DFT results

Crystal  Theory  Remark  Area-specific resistance [fΩ m²]  Average probability of electron reflection [%]  Area-normalised Landauer conductance, G/A [×10¹⁵ S/m²]
Σ83 (735)[11-2] symmetric tilt grain boundary in rock-salt ZrN  LAK + Landauer transport  the same calculation in r2SCAN missed its lab check on pure metals' clean boundaries  1.32  60.2  0.4559